hydroxylated monoclinic (-111) HfO₂ with surface densities of 2.3 × 10¹⁴ cm⁻² terminal OH, 2.3 × 10¹⁴ cm⁻² bridging OH and 2.3 × 10¹⁴ cm⁻² H₂O, O atom (bonded to H and C, and to Hf of the surface) of intact adsorbed MeOH, surface coverage 0.76 nm⁻² | r2SCAN+rVV10 | bond length O-H: 0.98 Å | bond length O-C: 1.43 Å | bond length O-Hf (to the surface): 2.31 Å | height above the adsorbate-free surface's top heavy atom: 0.3 Å
α-cristobalite SiO2(101) with 4.9 OCH3 per nm², surface O atom (bonded to H and Si; donating an H bond to Br; 1.3 Å below the adsorbate-free surface's top heavy atom) beside reacted HBr (split into CH3Br (with CH3 from the slab, with no bond to the surface) and H (on O)), coverage 0.61 per nm² | r2SCAN+rVV10 (remark: other products may be lower) | bond length O-H: 0.97 Å | bond length O-Si: 1.62 Å | hydrogen-bond length from H to its acceptor (donated to Br): 2.40 Å